DFT results

PBE gives NaSrAu₂ (Cmcm) (non-spin-polarized) a volume of 27.2 Å³ per atom.